| Formula | Symmetry | Case | Theory | Remark | Result |
|---|---|---|---|---|---|
| SnGe5Si4 | I-4 | - | r2SCAN, harmonic | - | minimum optical phonon frequency at q = 0 (r2SCAN, imaginary given as negative) 102 cm⁻¹; highest zone-centre mode frequency from r²SCAN, neglecting LO–TO splitting 404 cm⁻¹; lowest cell-doubling phonon frequency (r2SCAN, negative if imaginary) 69 cm⁻¹; largest-magnitude imaginary frequency in the r2SCAN phonon spectrum (shown as negative, 0 if none) 0 cm⁻¹; maximum phonon frequency (r2SCAN) 404 cm⁻¹; avg. phonon freq. (DFT, r2SCAN) 240 cm⁻¹ |
| CH | P-3m1 | - | r2SCAN+rVV10 | - | ρ_calc 1.70 g/cc; cohesive energy 5.14 eV/atom |
| Pr4Cu4O11 | P2/m | - | r2SCAN+U | 4f moments left out | energy advantage of parallel spin alignment over the best alternative arrangement -153 meV per magnetic atom |
| AlAsO4 | Cmmm | - | DD-r2SCANH with spin-orbit coupling | - | calculated bandgap energy 4.96 eV |
| Ti5O | Immm, orthorhombic | - | r²SCAN | - | volume 14.9 A^3/atom |
| Ba3Pd2S | Cmmm, orthorhombic | - | r²SCAN | - | volume 32.3 A^3/atom |
| Pb4Lu2O7 | P21, monoclinic | - | HSE06 | - | calculated bandgap energy 3.06 eV |
| La2SnO2S2 | R-3m, rhombohedral | - | r²SCAN | - | volume 21.4 A^3/atom |
| CoVO4 | I41md | - | r2SCAN+U | - | magnetization M 0.00 μB/atom |
| ZnSnO2 | Pca21, orthorhombic | gap: G0W0 | the Bethe-Salpeter equation (on r2SCAN's bands, from G0W0's gap) | - | calculated excitation energy of the lowest bright exciton (using the G0W0 quasiparticle gap) 3.62 eV |
| MgSc2O4 | Fd-3m, cubic | temperature: 300 | Boltzmann equation in PET-MAD, on a structure that the potential relaxed and DFT didn't | - | coherence fraction κ_C/κ_L at room temperature (MLIP, BTE) 3.24 %; fractional four-phonon scattering rate Γ_4/Γ_tot of heat-carrying phonons at room temperature from the Boltzmann transport equation (BTE) using an ML interatomic potential 2.7 %; phonon MFP at 50% of cumulative κ_L at room temperature from the Boltzmann transport equation with an MLIP 102.7 nm; κ_L along a at room temperature (MLIP, BTE) 23.21 W/(m K); BTE-calculated LTC along the b axis at room temperature using a machine-learning force field (MLFF) 23.21 W/(m K); lattice contribution to the c-axis thermal conductivity at room temperature from Boltzmann transport theory with a machine learning potential (MLP) 23.21 W/(m K) |
| Na8Al4Ta3NbO20 | P21/m, monoclinic | - | r²SCAN | - | magnetization M 0.00 μB/atom |
| TaRe2B | Cmcm, orthorhombic | - | PBEsol | - | ρ_calc 18.13 g/cc; E_hull (compound itself excluded from the hull) 25 meV per atom; density of states at the Fermi level 0.29 per eV per atom |
| Al17P6 | P-4m2, tetragonal | - | r²SCAN | - | compression modulus 86 GPa |
| Te7S2 | P-3m1, trigonal | - | r2SCAN+rVV10 | - | volume 30.2 A^3/atom |
| YGeSbTe4 | P21/m, monoclinic | - | strained cells' stresses (r2SCAN) | - | input longitudinal modulus for the AMSET calculation 40 GPa |
| LiSn2N3 | Cmc21, orthorhombic | - | r²SCAN | - | formation energy from the elements -0.12 eV/atom |
| K4Na12In4GeTe12 | I23 | - | r²SCAN | - | formation energy from the elements -0.93 eV/atom |
| PrIr2Si2(112) | P4/nmm, tetragonal | - | r²SCAN | - | vacuum work function 4.00 eV |
| TlScTe2 | R-3m, rhombohedral | temperature: 300 | HSE06 | - | largest eigenvalue of the κ_l tensor at room temperature (HSE06 + BTE) 1.07 W/(m K); isotopically pure mean κ_L at room temperature (HSE06, BTE) 0.95 W/(m K); relative contribution of four-phonon processes to the scattering of heat-carrying modes at room temperature, from the Boltzmann transport equation with HSE06 20.9 %; phonon MFP at 50% of cumulative κ_L at room temperature from the HSE06 Boltzmann transport equation 4.6 nm; lattice thermal conductivity κ_a at room temperature (Boltzmann transport, HSE06 hybrid functional) 1.07 W/(m K); κ_lat along the b axis at room temperature from the phonon Boltzmann equation in HSE06 1.07 W/(m K) |
| Tl2(HF2)F | Immm, orthorhombic | - | rev-vdW-DF2 | - | volume 19.2 A^3/atom |
| TaBeB | C2/m | start: r²SCAN | G0W0 from r2SCAN | - | G0W0 electron lifetime at 2 eV 26.6 fs; mean free path for inelastic scattering of 2 eV electrons at the G0W0 level 15.8 nm; inelastic lifetime τ of 2 eV holes in the G0W0 approximation 28.5 fs; G0W0 hole inelastic mean free path at 2 eV 9.8 nm; mean free path for inelastic scattering of 5 eV electrons at the G0W0 level 1.7 nm |
| VB2O5 | Amm2 | - | r2SCAN+U | - | volume 10.4 A^3/atom |
| PtGeS | P213, cubic | - | HSE06 | - | calculated E_g (direct) 1.94 eV |